Computed values

crystal	space group	case	theory	remark	result
LiZnCl3	Cmc2_1	substitutional Cu impurity at the Zn site (Cu(Zn)), 1 of 6 replaced	r²SCAN+D4	-	total spin magnetic moment of the cell 1 μB; max. atomic spin moment ms 0.598 μB
cinnabar HgTe	-	substitutional Co impurity at the Hg site (Co(Hg)), 8.33% Co doping	PBEsol	doubtful: the moment doesn't fit the electron count, so bands are partly filled on this k-mesh	total spin magnetic moment of the cell 2.841 μB; max. atomic spin moment ms 1.851 μB
delafossite CuAlO2	R-3m	H substituting for O, 1 in 14	PBEsol	-	total spin magnetic moment of the cell 0.926 μB; max. atomic spin moment ms 0.133 μB
KAgF4	I4/mcm	substitutional Hg impurity at the Ag site (Hg(Ag)), 1 of 4 replaced	PBEsol	-	total spin magnetic moment of the cell 1 μB; max. atomic spin moment ms 0.340 μB
high-temperature BaSiO3	-	substitutional vanadium impurity at the Si site, 1 of 8 replaced	r2SCAN	-	total spin magnetic moment of the cell 1 μB; max. atomic spin moment ms 0.770 μB
Mn2CoAl	F-43m	In substituting for Co, 1 in 8	r²SCAN+rVV10	-	total spin magnetic moment of the cell 68 μB; max. atomic spin moment ms 3.852 μB
CdHg3S4	Pmn21	Au substituting for Cd, 1 in 4	r2SCAN	doubtful	total spin magnetic moment of the cell 0.249 μB; max. atomic spin moment ms 0.060 μB
Mg2InCr3S8	R-3m	substitutional Fe impurity at the Mg site (Fe(Mg)), 1 of 4 replaced	r2SCAN	not the ground state	total spin magnetic moment of the cell 22 μB; max. atomic spin moment ms 3.402 μB
Ba2AuP	R-3m	neutral H interstitial defect (H(i)), 28 atoms/cell	r²SCAN+D3(BJ)-ATM	doubtful	total spin magnetic moment of the cell 0.247 μB; max. atomic spin moment ms 0.009 μB
K2Cu3Se4O12	P-1	neutral O vacancy (V(O)) (site 3 of 6), 42 atoms/cell	r2SCAN	doubtful: the moment doesn't fit the electron count, so bands are partly filled on this k-mesh	total spin magnetic moment of the cell 5.733 μB; max. atomic spin moment ms 0.697 μB
LiNbO3-type ZnTiO3	-	substitutional Cr impurity at the Ti site (Cr(Ti)), 1 of 8 replaced	r²SCAN+rVV10	-	total spin magnetic moment of the cell 2 μB; max. atomic spin moment ms 1.753 μB
wurtzite InSb	-	substitutional Te impurity at the In site (Te(In)), 5.56% Te doping	PBEsol	doubtful	total spin magnetic moment of the cell 0.250 μB; max. atomic spin moment ms 0.053 μB
MgHgZn2Te4	I-4	Ga substituting for Hg, 1 in 4	M05-2X	doubtful	total spin magnetic moment of the cell 1 μB
Na2Al2SSe3	C2	Sb substituting for S, 1 in 6	PBEsol+SOC	-	total spin magnetic moment of the cell 0.952 μB; max. atomic spin moment ms 0.271 μB; largest magnitude of the atomic orbital moment μL 0.029 μB
Rb2KTlI4	P2/m	neutral Tl vacancy (V(Tl)), 32 atoms/cell	DD-r²SCANH	-	total spin magnetic moment of the cell 1 μB; max. atomic spin moment ms 0.110 μB
RbGaF3	P1	neutral Cu interstitial defect (Cu(i)), 30 atoms/cell	PBEsol	-	total spin magnetic moment of the cell 1 μB; max. atomic spin moment ms 0.148 μB